Simulation summary

Calculations on Mn on Hf's site in HfZrO4 (space group Pc) (polar orthorhombic phase, Hf and Zr in alternate (001) planes, charge 0, spin 3/2, about C1 symmetry) with HSE06 yield a net spin on all the Hf atoms of 0.01 electrons, a net spin on all the Mn atoms of 3.08 electrons, a net spin on all the O atoms of -0.11 electrons and a net spin on all the Zr atoms of 0.02 electrons. Calculations on Sc on the Hf site next to Ta on the Hf site in ferroelectric orthorhombic hafnium(IV) oxide (charge state +1, total spin 1/2, approximate point group C1) with HSE06 (remark: the electron may be partly the host's own) yield a net spin on all the Hf atoms of -0.03 electrons, a net spin on all the O atoms of 1.04 electrons, a net spin on all the Sc atoms of -0.01 electrons and a net spin on all the Ta atoms of 0.00 electrons. With HSE06, we obtain for vanadium on the Hf site in hafnon (hafnium(IV) silicate) (defect charge -1, total spin 1, approximate point group Cs) a net spin on all the Hf atoms of 0.01 electrons, a net spin on all the O atoms of 0.09 electrons, a net spin on all the Si atoms of 0.01 electrons and a net spin on all the V atoms of 1.90 electrons. Calculations on Hf on the Y site in C-type yttrium sesquioxide (defect charge 0, S = 1/2, Y position (6 × O, d_avg = 2.28 Å), ~C1 point symmetry) with PBEsol on HSE06 geometries yield a net spin on all the Hf atoms of 0.01 electrons, a net spin on all the O atoms of 0.41 electrons and a net spin on all the Y atoms of 0.59 electrons.